Within r²SCAN, Y12MgNi6 in No. 204 (remark: the magnetic order is undecided) is found to have a maximum local magnetic moment of 0.06 μB, a volume magnetization μ0M of 0.04 T, an absolute value of the spin polarization at EF of 2 % and an energy of the lowest non-ferromagnetic order relative to the ferromagnetic state of 1 meV per magnetic atom. Within r²SCAN, Na6WP4 in P63mc is found to have a formation enthalpy of -0.6 eV/atom. LaNiI in P-3m1 was studied in HSE06, where its calculated energy band gap equals 0.3 eV. Bi6TeO12 in R-3 was studied in HSE06, where its calculated energy band gap equals 3.5 eV.